Calculated properties

Cu$_{6}$CaAs$_{2}$ in #123 by r²SCAN+SOC → average DOS within approximately ±0.4 eV of the Fermi level 0.313 states/eV per atom
Pb6S2TeSe3 in Cm by PBEsol (remark: doubtful: the gap is so narrow that the bands may be inverted) → electron effective mass 0.10 m0
Ga$_{6}$Cu$_{4}$Y in #187 by PBEsol → average DOS within approximately ±0.4 eV of the Fermi level 0.311 states/eV per atom
AuTaHf(100) in #129, 8.6-Å-thick slab by r2SCAN → WF 3.8 eV
Cu$_{3}$YMg$_{3}$(0001) in #176, 8.7-Å-thick slab by LDA → average DOS within approximately ±0.2 eV of the Fermi level 0.592 states/eV per atom
Al$_{8}$Cu$_{2}$Ni$_{2}$Pt$_{3}$Co in #107 by MACE-MPA-0 (machine-learned potential) → bulk modulus 153 GPa
NiCo$_{4}$(100) in #12, 7.1-Å-thick slab by MS-PBEl → WF 4.4 eV
Zn$_{2}$HgMgSe$_{3}$S in #8 by r2SCAN → hole effective mass (harmonic mean over directions) 0.411 m0, G$_{VRH}$ 21.19 GPa, aggregate Young's modulus Y (VRH) 56.67 GPa, energy relative to the composition-weighted average of MgHgZn$_{2}$Se$_{4}$ and MgHgZn$_{2}$S$_{4}$ in their Cm forms -9.224 meV per atom, Poisson's ratio (Hill) 0.338, aggregate compressional wave velocity V$_{P}$ 4.027 km/s
Cu$_{2}$TeBr$_{6}$ in #148, 2D form, 2 ML by HSE06+D3 → calculated minimum direct band gap 2.631 eV, hole effective mass (harmonic mean over directions) 3.011 m0
AgNCO in #11, Se$_{C}$, 1 out of 8 by r²SCAN+rVV10 → calculated maximum gap around the Fermi energy 1.865 eV, calculated E$_{LUMO}$ − E$_{HOMO}$ 1.294 eV
BaGeAs(11-20) in #187, 18.3-Å-thick slab by PBEsol → average DOS within approximately ±0.2 eV of the Fermi level 0.297 states/eV per atom
CoMgLi$_{2}$F$_{6}$ in #146, neutral V$_{Li}$ (3-fold site), simulation box of 40 atoms by r2SCAN → total spin moment per cell 13 μB, maximum atom-resolved spin moment 2.877 μB